First-principles data

We ran r2SCAN on HSE06 geometries on an In–vacancy defect pair (In_Si–V_Si) in c-elemental silicon (charge -2, spin 1/2, about C2h symmetry, nucleus: Si with 4 Si at 2.35 to 2.36 Å, 3.92 Å from the atom with the most spin, mean of 4 alike) (remark: rough, as it's sensitive to the k-mesh; the isotropic part lacks core polarization) and found that its isotropic ²⁹Si hyperfine parameter A_iso is -8.73 MHz and its anisotropic part b of the silicon-29 hyperfine interaction (where A∥ = a + 2b) is -2.05 MHz.
We ran r2SCAN-D4//ωB97X-D3(BJ) on the dissociation of gaseous SiF3(NH3) into SiF3 and NH3 (remark: not checked against measurements) and found that its BDE(0 K) is 0.51 eV.
When the gas-phase reaction MoOF4 + NH3 → MoOF3(NH2) + HF is calculated with transition-state theory on CCSD(T)//PBE0-D3(BJ) (remark: not checked against measurements; the barrier from the reactants' complex may be much higher), the decadic logarithm of the rate per molecule (s⁻¹) at T = 200 °C with 100 Pa of the co-reactant is -5.4, the decadic logarithm of the rate per molecule (s⁻¹) at T = 300 °C with 100 Pa of the co-reactant is -4.0 and the decadic logarithm of the rate per molecule (s⁻¹) at T = 400 °C with 100 Pa of the co-reactant is -3.0.
When Pca2₁ Hf0.5Zr0.5O2 with 3.12% Ca on cation sites, compensated by vacancies on 1.56% of O sites ((001) film with εxx = εyy = -3% in the film plane, one quasirandom Zr16Hf15CaO63 supercell, monodomain, index 1 for the long axis, index 3 for the polarization direction relative to fluorite) is calculated with GGA-PBEsol (remark: not checked against measurements), the elastic modulus C44 is 85 GPa, the elastic modulus C55 is 93 GPa and the elastic modulus C66 is 136 GPa.
We ran CCSD(T)//ωB97X-D3(BJ) on the gas-phase dissociative electron attachment e⁻ + AsCl2(NHMe) → AsCl2⁻ + NHMe (remark: not checked against measurements; a ground state's spin is unsure) and found that its thermochemical reaction threshold ΔE(0 K) is 1.05 eV.
When the reaction [C2H5O]* + MoO2Cl2 → Cl* + [C2H5O]MoO2Cl at a full inhibitor layer of ethanol (bound by EtOH → C2H5O* + ½ H2; 6.7 per nm²) on clean TiN (100) facet (1.78 nm² of surface per supercell) is calculated with r2SCAN+rVV10 (remark: not checked against measurements), the ΔE‡ relative to the separated reactants is 0.69 eV, the ΔE_rxn (separated reactants → adsorbed products) is 0.29 eV and the reaction energy between isolated reactants and isolated products is 0.71 eV.
When Pt on a lattice site in cubic elemental rhodium (Rh) [Fm-3m, cubic] is calculated with r²SCAN, the relaxation volume in a 216-site supercell is 1.6 Å3, the minimum interatomic distance between the defect atom and Rh is 2.71 angstrom and the Bader charge on the Pt point-defect atom is -0.32 e.
When a C–vacancy defect pair (C_Si–V_Si) in 4H-carborundum [P63mc, hexagonal] (4H polytype, charge -1, Cs symmetry, local vibrational mode: the 3rd highest of 3, mostly of atoms other than the defect's C, in a phonon gap) is calculated with HSE06 at r2SCAN's lattice (remark: its lab check passed, but had no case like this; the ground state's spin is unsure), the harmonic frequency is 686 cm⁻¹.
We ran r2SCAN+rVV10 on a (001)-oriented SrRuO3/P4mm-BaTiO3/SrRuO3 heterostructure with SrO-terminated electrodes under short-circuit boundary conditions (17 cation planes thick, ending in TiO2, cubic perovskite SrRuO3 strained to fit the film, abrupt single-domain model, with Al in place of all the outermost cations at its top interface, polarized toward the top interface) (remark: not checked against measurements) and found that its out-of-plane polarization at the film center normalized to the bulk value is 100 %.
When SiHN(CH3)2* → SiN(CH3)2* + H* on the Si-terminated C54-TiSi2(111) surface is calculated with harmonic transition-state theory on r2SCAN+rVV10//rev-vdW-DF2 (remark: the same calculation in rev-vdW-DF2 missed its lab check on barriers), the base-10 logarithm of the forward reaction rate constant in s⁻¹ at 200 °C is 7.9, the base-10 logarithm of the forward reaction rate constant in s⁻¹ at 300 °C is 8.8, the base-10 logarithm of the forward reaction rate constant in s⁻¹ at 400 °C is 9.4 and the log10 of the reverse rate constant in s⁻¹ at 300 °C, per site at unit coverages is 10.1.
When the reaction Ru(cymene)(tmm)* + O* → Ru(cyclo[C(CH(CH3)2)CHCHC(CH2)CHCH])(tmm)* + OH* on Ru(0001) (cymene: p-cymene, tmm: trimethylenemethane) is calculated with r2SCAN+rVV10//rev-vdW-DF2 (remark: the same calculation in rev-vdW-DF2 missed its lab check), the ΔE‡ from the separately adsorbed reactants is 1.49 eV.
When Mo(CO)6 adsorbed on a full inhibitor layer of hexafluoroacetylacetone (enol) (bound by Hhfac → C5HO2F6* + ½ H2; 2.0 per nm²), less one molecule per cell, on bare W(110) (1.48 nm² cell) is calculated with r2SCAN+rVV10 (remark: not checked against measurements), the energy of molecular adsorption, with negative values meaning bound is -4.13 eV.
When Y on Be's site in wurtzite BeO [P63mc] is calculated with G0W0 from r2SCAN + r2SCAN relaxation energies (remark: an unsure finite-size correction; less sure for a partly filled d or f shell; the host's gap may be too narrow; the carriers probably lie mostly on the host's atoms; not converged with the cell's size; not checked against measurements), the (2-/3-) defect level above the top of the valence band is 9.91 eV.
When an N atom (bonded to 2 C and Si, and to Zr of the surface) of intact adsorbed SiMe3(NMe2) on bare (-111) surface of monoclinic ZrO2 (0.75 nm⁻² coverage) is calculated with r2SCAN ΔSCF on r2SCAN+rVV10 geometries (remark: not checked against measurements), the N 1s binding energy shift vs. N bound to 2 C and Si in gas-phase DMATMS is 0.48 eV, the N 1s core-level shift in the initial-state approximation, referenced to N bonded to 2 C and Si in gaseous Me3SiNMe2 is 1.87 eV and the electronic relaxation component of the N 1s core-electron binding energy (CEBE) shift from N coordinated by 2 C and one Si in gas-phase N,N-dimethyltrimethylsilylamine is -1.39 eV.
We ran transition-state theory on rev-vdW-DF2//r2SCAN+rVV10 on tetrakis(dimethylamido)zirconium adsorbed on a full inhibitor layer of acetic acid (bound by AcOH → C2H3O2* + ½ H2; 6.7 per nm²), less one molecule per cell, on Cu(111) (clean surface) (supercell area 1.48 nm², p_gas = 10 Pa) (remark: not checked against measurements; with estimated vibrations) and found that its log10(equilibrium coverage) of the molecularly adsorbed species at 250 °C, as a fraction of sites and with reactions neglected is -10.0.
When W_4/β-Si3N4(10-10) with surface NH2 and NH densities of 4.5 and 4.5 nm⁻², respectively (lowest-energy isomer identified, without surface reaction) is calculated with HSE06+D3(BJ)//r2SCAN+rVV10 (remark: the same calculation in r2SCAN+rVV10 missed its lab check; rests on an intact structure that is metastable against reacting with the surface), the average energy per atom needed to remove all atoms of the cluster from the surface to vacuum as free atoms is 4.29 eV and the energy cost of dividing into two surface-bound clusters with 2 and 2 atoms is 4.81 eV.
When W(NtBu)2(NMe2)2 adsorbed on bare Ir(111) (0.63 intact molecules per nm²) is calculated with rev-vdW-DF2 (remark: the same calculation in r2SCAN+rVV10 missed its lab check), the adsorbate binding energy Eb (more negative = stronger binding) is -3.14 eV.
We ran LAK on r2SCAN geometries on an O atom (bonded to 2 In and 1 Zn; 2.62 Å from the defect) at an O vacancy (charge +2; the missing O was bonded to 1 In and 2 Ga; nearest metals In at 2.1 Å, Ga at 2.6 Å, Ga at 2.6 Å, In at 3.3 Å and Zn at 3.4 Å) in InGaZnO4 (amorphous, low density, 5.53 g/cm³) (remark: such values missed their lab check; a learned potential made the glass; the sign means little, as η is near 1) and found that its ¹⁷O C_Q is 4.10 MHz.
We ran r2SCAN+rVV10 on the reaction Si-N + H2 → Si-H + H-N of one molecule with one Si-N bond in amorphous Si2N2O (at one 1.69 Å bond picked as typical, with the attacked Si bonded to 1 O and 3 N, and the leaving N to 3 Si at angles of 90° and 156° to the bond) (remark: a learned potential made the glass; the attacked bond doesn't fully break) and found that its transition-state ΔZPE with respect to the free molecule and the bare glass is 0.13 eV and its ZPE-corrected minus uncorrected reaction energy (both measured from the free gas and the empty glass) is 0.29 eV.
We ran r²SCAN on the metal with the most spin at an O vacancy (charge +1) in a-InZnO (In:Zn = 1:2) (remark: not checked against measurements; a learned potential made the glass; this method's Ga and In couplings were 30 to 70% too small in two measured radicals; the isotropic part lacks core polarization; such forms are almost never the stable ones; most sites may ionize in a larger cell; some sites aren't minima in HSE06) and found that its isotropic ¹¹⁵In hyperfine coupling (mean over 12 sites where that is In) is 2179 MHz, its minimum isotropic ¹¹⁵In hyperfine coupling constant among 12 sites where that atom is In is 1160 MHz, its isotropic part of the ¹¹⁵In hyperfine tensor (highest across 12 sites where the atom concerned is In) is 3582 MHz and its scatter (1σ) of the isotropic ¹¹⁵In hyperfine coupling (over 12 sites where that is In) is 638 MHz.
When the reaction Ru(tmm)(CO)3 → Ru(CO)3* + tmm* (Ru(tmm)(CO)3 = tricarbonyl(trimethylenemethane)ruthenium) on non-crystalline RuO2 skin on Ru(0001) carrying 3.8 OH groups per nm² (native oxide of ruthenium, modelled) (1.57 nm² of surface per supercell) is calculated with r2SCAN+rVV10 (remark: not checked against measurements; one patch of a glass that a learned potential made), the ΔE_rxn (separated reactants → adsorbed products) is -0.67 eV.
We ran r2SCAN+rVV10 on the reaction BH3(g) → BH2* + H* (dissociative adsorption) at the two atoms of one dimer (bare Ge and bare Ge) on clean Ge0.875Sn0.125(001)-2×1, strained to the lattice of Ge (−1.9%) (2.56 nm² cell) (remark: this method missed its lab check on barriers; one random arrangement of the alloy; other bonds change too) and found that its reverse barrier is 0.11 eV.
We ran HSE on a C–N defect pair (C_Al–N_O) in corundum (aluminum(III) oxide) (charge +1, spin 1/2, about C1 symmetry, nucleus: Al with 5 O at 1.76 to 2.06 Å and 1 N at 2.13 Å, 2.13 Å from the atom with the most spin) (remark: this charge is never the stable one; the isotropic part lacks core polarization) and found that its ²⁷Al principal hyperfine constant Aii (smallest in magnitude) is -9.49 MHz, its intermediate-magnitude principal value of the ²⁷Al hyperfine tensor is -11.1 MHz and its ²⁷Al principal hyperfine constant Aii (largest in magnitude) is -11.2 MHz.
When Si substituting for Ni at the coincidence interface of NiAl(110) with two sheets of graphene (one solute atom per 1.04 nm², matched at 9:20 surface cells, rotated by 30°, graphene strained by 0.8% and -1.2%) is calculated with rev-vdW-DF2 (remark: the same calculation in r2SCAN missed its lab check; an idealized interface, with no sites tried inside the graphene; a lower, rearranged form isn't counted), the solute-induced change in the work of separation per solute atom in the Rice-Wang model, solute on the NiAl side after fracture (negative = embrittling) is 0.04 eV.
When the intermediate in the aqueous cleavage of the Si-Cl bond of Si(OSiH3)(OH)2-Cl (a cluster model of SiO2 with leftover Cl) by water (helped by HF) (3 further explicit waters, etchant at 1 mol/L, associative path; at this point: adduct) is calculated with B3LYP-D4/C-PCM, the Si-Cl bond distance (bond to the leaving group) is 2.460 angstrom.
When an O atom (of a hydroxyl; neighbours In at 2.17 Å (which has 5 O), In at 2.23 Å (6 O); H at 0.991 Å; 0.99 Å from the defect) at interstitial H (charge -1; as a hydroxyl; nearest metals In at 2.6 Å, In at 2.8 Å, Ga at 2.9 Å, Ga at 3.0 Å and Ga at 3.4 Å) in amorphous In-Ga oxide (In:Ga = 1:2) is calculated with LAK ΔSCF on r2SCAN geometries (remark: a learned potential made the glass; metals trap two of the electrons, and in HSE06 such forms are almost never as stable as charge +1; without the cell's charged background, about 0.2 eV higher per unit of positive charge), the EB(O 1s) − ⟨EB(O 1s, defect-free film)⟩ is 0.30 eV.
When tetrakis(dimethylamido)hafnium adsorbed on a full inhibitor layer of (dimethylamino)trimethylsilane (bound by SiMe3(NMe2) + H* → SiC3H9* + C2H7N; 3.9 per nm²) on amorphous Ta2O5 film surface with an areal OH density of 4.7/nm² (1.27 nm² of surface per supercell) is calculated with transition-state theory on HSE06-D3(BJ)//r2SCAN+rVV10 (remark: not checked against measurements; one patch of a glass that a learned potential made; the slab has a lower form; with estimated vibrations), the log10 of the molecular desorption rate constant in s⁻¹ at 150 °C is 11.3 and the log10 of the molecular desorption rate constant in s⁻¹ at 250 °C is 12.8.
We ran rev-vdW-DF2 on the surface reaction H2O(a) → OH(a) + H(a) on the N termination of ε-TaN(10-11) (remark: this method missed its lab check) and found that its activation energy from the adsorbed reactant is 0.17 eV and its energy of the activated complex relative to the reactant in the gas phase is -1.12 eV.
When the gas-phase reaction ZnMe(OiPr) → ZnHMe + Me2CO is calculated with transition-state theory on ωB97M-V//PBE0-D3(BJ) (remark: not checked against measurements), the log10 of the high-pressure-limit rate constant in s⁻¹ at 200 °C is -2.1, the log10 of the high-pressure-limit rate constant in s⁻¹ at 300 °C is 0.6 and the log10 of the high-pressure-limit rate constant in s⁻¹ at 400 °C is 2.5.
We ran r2SCAN-D4//PBE0-D3(BJ) on the gas-phase reaction La(iPrCp)3 + H2O → La(iPrCp)2(OH) + iPrCpH (remark: not checked against measurements) and found that its heat of reaction at 298 K (ΔH, negative if exothermic) is 42.3 kJ/mol.
We ran HSE06 ΔSCF on r2SCAN+rVV10 geometries on a C atom (in CF2; bonded to 2 F, and to O and Si of the surface) of reacted CF2 (turned into CHF2O (with OH from the slab, on Si)) on α-quartz SiO2(0001) with 9.7 geminal silanols per nm² (coverage 0.70 per nm²) (remark: not checked against measurements; other products may be lower) and found that its C 1s core-level shift with respect to C bound to 2 F atoms in gaseous CF2 is -2.36 eV.
We ran CCSD(T)//ωB97X-D3(BJ) on the gas-phase dissociative ionization e⁻ + InCl(NMe3) → In(NMe3)⁺ + Cl + 2 e⁻ (remark: not checked against measurements) and found that its thermochemical reaction threshold ΔE(0 K) is 9.30 eV.